Simulation summary

According to DFT-HSE06, AlPd2Mg2 in Immm ([001] axis strained uniaxially by +1%) (remark: without LO-TO splitting) has a highest phonon wavenumber at q = 0 (without LO–TO splitting) of 374 1/cm.